Computed values

At the PBE+D3(BJ) level, neutral V_Br in Pb2BrI3 (space group P3m1) (24-atom cell) shows a mean outward shift of the defect site's first shell of neighbours of -0.193 Å and a largest shift of a host atom of 0.251 Å. According to PBEsol, a neutral W-on-Al antisite (site 3 of 4) in Ti2WAl9 (space group P4/mmm) (24-atom cell) has a mean outward shift of the defect site's first shell of neighbours of -0.039 Å and a largest shift of a host atom of 0.065 Å. According to PBE, neutral V_Ga in spinel ZnGa2O4 (space group Fd-3m) (28-atom cell) has a mean outward shift of the defect site's first shell of neighbours of 0.186 Å and a largest shift of a host atom of 0.204 Å. At the PBE level, neutral V_Si in SnSiO4 (space group P-421m) (24-atom cell) shows a mean outward shift of the defect site's first shell of neighbours of 0.146 Å and a largest shift of a host atom of 0.204 Å. According to PBE, neutral Sb_In in GaInSb2 (space group P3m1) (36-atom cell) has a mean outward shift of the defect site's first shell of neighbours of 0.114 Å and a largest shift of a host atom of 0.166 Å. According to PBEsol, a neutral Sn vacancy in Sn2SeTe (space group R-3m) (28-atom cell) has a mean outward shift of the defect site's first shell of neighbours of 0.024 Å and a largest shift of a host atom of 0.159 Å. At the PBEsol level, a neutral O vacancy (site 6 of 8) in HfTi3O8 (space group Pm) (24-atom cell) shows a mean outward shift of the defect site's first shell of neighbours of -0.135 Å and a largest shift of a host atom of 0.615 Å. According to PBEsol, a neutral Al vacancy (next to 6 Al and 6 Ni) in Ni3Al5 (space group C2/m) (32-atom cell) has a mean outward shift of the defect site's first shell of neighbours of -0.002 Å and a largest shift of a host atom of 0.233 Å. At the PBE+D3(BJ) level, a neutral S vacancy in 2H-TaS2 (space group P63/mmc) (24-atom cell) shows a mean outward shift of the defect site's first shell of neighbours of 0.176 Å and a largest shift of a host atom of 0.406 Å. At the PBE level, neutral V_Mo in MoP (space group P3m1) (36-atom cell) shows a mean outward shift of the defect site's first shell of neighbours of -0.043 Å and a largest shift of a host atom of 0.054 Å. According to r2SCAN, neutral Ge_Si (site 2 of 2) in Pt8GeSi3 (space group C2/m) (24-atom cell) has a mean outward shift of the defect site's first shell of neighbours of 0.045 Å and a largest shift of a host atom of 0.054 Å. According to PBE, neutral V_N (site 3 of 6) in GaAlB4N6 (space group P3m1) (48-atom cell) has a mean outward shift of the defect site's first shell of neighbours of 0.318 Å and a largest shift of a host atom of 0.323 Å. According to PBEsol, neutral V_Nb in Ta3Nb2C5 (space group C2/m) (30-atom cell) has a mean outward shift of the defect site's first shell of neighbours of 0.033 Å and a largest shift of a host atom of 0.099 Å. At the PBEsol level, neutral V_Ge in Ge (54-atom cell) shows a mean outward shift of the defect site's first shell of neighbours of -0.426 Å and a largest shift of a host atom of 0.426 Å. According to PBEsol, neutral Mn_Ni (next to 4 Mn, 6 Ni and 2 Pt) in Mn2Pt3Ni3 (space group P4mm) (32-atom cell) has a mean outward shift of the defect site's first shell of neighbours of -0.001 Å and a largest shift of a host atom of 0.032 Å. According to r2SCAN, neutral Pd_Ge in Heusler LiPd2Ge (space group Fm-3m) (32-atom cell) has a mean outward shift of the defect site's first shell of neighbours of 0.122 Å and a largest shift of a host atom of 0.122 Å. At the PBE level, a neutral O vacancy (next to 1 Zr) in Pb2ZrTiO6 (space group I4mm) (30-atom cell) shows a mean outward shift of the defect site's first shell of neighbours of 0.024 Å and a largest shift of a host atom of 0.069 Å. According to PBEsol, neutral V_Ag (10-fold site) in Na3Ag3O2I2 (space group P-4m2) (30-atom cell) has a mean outward shift of the defect site's first shell of neighbours of 0.122 Å and a largest shift of a host atom of 0.135 Å. At the PBE level, neutral V_N (5-fold site) in Ca3BN3 (space group P4/mmm) (28-atom cell) shows a mean outward shift of the defect site's first shell of neighbours of 0.062 Å and a largest shift of a host atom of 0.151 Å. At the PBE level, a neutral As vacancy (site 1 of 3) in Ga4As3Sb (space group R3m) (32-atom cell) shows a mean outward shift of the defect site's first shell of neighbours of -0.381 Å and a largest shift of a host atom of 1.370 Å. According to PBE+D3(BJ), neutral V_Ga (site 1 of 2) in 3R-GaSe (28-atom cell) has a mean outward shift of the defect site's first shell of neighbours of -0.360 Å and a largest shift of a host atom of 1.222 Å. According to rev-vdW-DF2, neutral W_Ti in WTiSe2Te2 (space group P3m1) (24-atom cell) has a mean outward shift of the defect site's first shell of neighbours of -0.013 Å and a largest shift of a host atom of 0.052 Å. At the PBEsol level, neutral V_Fe in spinel FeCr2O4 (28-atom cell) shows a mean outward shift of the defect site's first shell of neighbours of 0.093 Å and a largest shift of a host atom of 0.094 Å. According to r2SCAN, neutral V_Ag in RbAgF3 (space group Pm-3m) (35-atom cell) has a mean outward shift of the defect site's first shell of neighbours of 0.206 Å and a largest shift of a host atom of 0.228 Å.